First-principles data

Q: What does HSE06 give for SrMg2Sb2O8 [P-3]?
A: The formation energy is -2.04 eV per atom.

Task: estimate the SCAN result for Y6ScInN8 [P2/m, no. 10] (remark: doubtful: it includes the strain energy of another functional's geometry).
Answer: formation energy -1.77 eV per atom

Q: What does MACE-MPA-0 (machine-learned potential) give for As2Ge3S3Te3 [R3m, no. 160] (remark: doubtful: it includes the strain energy of another functional's geometry)?
A: The formation energy is -0.05 eV per atom.

Task: estimate the r2SCAN result for Fe3Co2 [P-3m1, no. 164] (remark: doubtful: it includes the strain energy of another functional's geometry).
Answer: formation energy 0.15 eV per atom